Computed values

r2SCAN run on YMg4Cu (110) surface (Cmmm) finished: surface energy γ = 0.87 J/m^2
r2SCAN run on ZrRuTe4 (P21/m) finished: enthalpy of formation = -0.60 eV/atom
r2SCAN run on Hf3GeO8 (210) surface (P-43m) finished: surface energy γ = 2.08 J/m^2
r2SCAN run on Be13Al2Si13P28 (201) surface (P1) (remark: may be polar) finished: surface energy γ = 1.18 J/m^2